{"formula": "the gas-phase dissociative ionization e⁻ + SnCl2(thf) → SnCl(thf)⁺ + Cl + 2 e⁻", "case": "thf: tetrahydrofuran", "xc": "B2GP-PLYP-D3(BJ)//ωB97X-D3(BJ)", "remark": "not checked against measurements", "thermochemical threshold energy at 0 K [eV]": 9.93}
{"formula": "O atom loss on electron ionization of gas-phase ClO3F (giving the loosely bound complex ClO2F⁺ and 2e⁻)", "xc": "PBE0-D3(BJ)//ωB97X-D3(BJ)", "remark": "not checked against measurements", "thermochemical threshold energy at 0 K [eV]": 14.83}
{"formula": "the gas-phase dissociative ionization e⁻ + InMe2(OMe) → InMe(OMe) + CH3⁺ + 2 e⁻", "xc": "B2GP-PLYP-D3(BJ)//ωB97X-D3(BJ)", "remark": "not checked against measurements", "thermochemical threshold energy at 0 K [eV]": 12.32}
{"formula": "gas-phase dissociative electron attachment e⁻ + Zr(OMe)4(OH2) → Zr(OMe)4⁻ + H2O", "xc": "ωB97M-V//ωB97X-D3(BJ)", "remark": "not checked against measurements", "thermochemical threshold energy at 0 K [eV]": 0.93}